According to G0W0@ωB97X-D3(BJ)//ωB97X-D3(BJ), gaseous TeCl(NMe2) (name: chloro(dimethylamido)tellurium) (remark: not checked against measurements) has a binding energy of occupied level 2, counted from the highest, with levels of like energy grouped of 9.4 eV, a binding energy of occupied level 3, counted from the highest, with levels of like energy grouped of 11.1 eV, a binding energy of occupied level 4, counted from the highest, with levels of like energy grouped of 11.7 eV, a binding energy of occupied level 5, counted from the highest, with levels of like energy grouped of 12.1 eV, a binding energy of occupied level 6, counted from the highest, with levels of like energy grouped of 13.2 eV and a binding energy of occupied level 7, counted from the highest, with levels of like energy grouped of 13.6 eV.

According to PBEsol, the band of the bend of OH bonded to Si (mixed with the Si-O stretch of OH bonded to Si; motion of the slab's own bonds; 2 modes per cell) at the reacting site before the step O-H* + HfCp(NMe2)3 → O-Hf(C5H5)(NMe2)2* + HNMe2 on α-cristobalite SiO2(101) surface with 4.9 single silanol groups per nm² (lateral cell size 1.6 nm²) (remark: not checked against measurements; rough, from few k-points) has an integrated IR absorption intensity per cell, summed over both in-plane polarisations of 190 km/mol.

According to PBEsol ΔSCF on r2SCAN+rVV10 geometries, an O atom (bonded to C; O-C 1.14 Å; one of 2 alike) of intact adsorbed Mo(CO)6 on bare (100) face of MgO (surface concentration Γ = 0.71 nm⁻²) (remark: its lab check passed, but had no case like this; a bond of the surface opens) has an O 1s binding energy (referenced to the vacuum level of the adsorbate-free surface, calibrated to one measured line) of 537.96 eV and an O 1s binding energy shift relative to the substrate peak of 3.92 eV.

According to HSE06, Ge on Al's site next to Zr on Al's site in alpha-Al2O3 (space group R-3c) (charge +1, spin 1/2, about C3 symmetry, nucleus: Al with 6 O at 1.83 to 1.98 Å, 3.41 Å from the atom with the most spin, mean of 3 alike) (remark: this charge is never the stable one; the isotropic part lacks core polarization) has a ²⁷Al isotropic hyperfine coupling constant of 4.24 MHz and a ²⁷Al dipolar hyperfine coupling b (A∥ = a_iso + 2b) of 0.62 MHz.